* Cs2PoBr6 (Fm-3m, no. 225), conduction electrons: r2SCAN+SOC thermoelectric power at 900 K and a carrier density of 1e+18 cm⁻³ -714 μV K⁻¹, thermoelectric power at 900 K and a carrier density of 1e+19 cm⁻³ -516 μV K⁻¹, thermoelectric power at 900 K and a carrier density of 1e+20 cm⁻³ -318 μV K⁻¹, thermoelectric power at 900 K and a carrier density of 1e+21 cm⁻³ -114 μV K⁻¹
* CsGaHP3O10 (C2, no. 5): r²SCAN shortest H–O distance 1.20 angstrom, shortest P–O distance 1.50 angstrom, shortest Ga–O distance 1.94 angstrom, shortest Cs–O distance 3.07 angstrom
* Zn2MnSbO6 (P1, no. 1): r2SCAN+U mass-specific isochoric heat capacity at 298 K 0.474 J/(g K)
* cesium triiodide (CsI3) (Pnma, no. 62): r2SCAN+rVV10 rms atomic displacement of cesium per Cartesian direction at 298 K 0.216 angstrom, rms atomic displacement of iodine per Cartesian direction at 298 K 0.205 angstrom